Crystal	Case	Method	Remark	Result
interstitial O in amorphous InGaZnO4 of low density (5.24 g/cm³)	at a site where it rests at charge 0 as a peroxide ion, with O bonded to In at 2.15 Å, In at 2.43 Å, and O bonded to In at 2.15 Å, In at 2.23 Å, Fermi level at the conduction band minimum, against ½O2	HISS	a learned potential made the glass; not checked against measurements, and a related check on crystals missed; a single hole may be bound too weakly; one site in one model; includes a lasting rearrangement of the glass	energy required to form the defect in charge state -1 0.00 eV
a 2-atom Ni cluster on α-cristobalite SiO2(101) with 4.9 single silanols per nm²	lowest form found, unreacted with the surface	HSE06+D3(BJ)//r2SCAN+rVV10	the same calculation in r2SCAN+rVV10 missed its lab check; rests on an intact structure that is metastable against reacting with the surface	per-atom dissociation energy of the supported cluster into isolated adatoms 0.85 eV; E_(N−1) + E1 − EN (adsorbed clusters and isolated adatom) 1.69 eV; binding energy per atom relative to free atoms (positive = bound) 1.50 eV